DFT results

DD-r2SCANH with spin-orbit coupling predicts that tetragonal Pd2SeI2 (I41/amd) has a lowest direct band-to-band transition energy minus band gap in DD-r2SCANH of 0.27 eV.